DFT results

compound	system	method	remark	harmonic wavenumber of the guest with the glass held still (highest mode) [cm-1]	harmonic wavenumber of the guest with the glass held still (2nd highest mode) [cm-1]	harmonic wavenumber of the guest with the glass held still (3rd highest mode) [cm-1]	harmonic wavenumber of the guest with the glass held still (4th highest mode) [cm-1]	harmonic wavenumber of the guest with the glass held still (5th highest mode) [cm-1]
glassy SiO2	one HCl molecule, at the TS, bottleneck of one cell, ring = 9 Si + 9 O, d(bottleneck center–nearest atom) = 2.05 Å in the unperturbed host, guest–host d_min = 1.70 Å for H···O	r2SCAN+rVV10	a learned potential made the glass	2610	620	370	290	170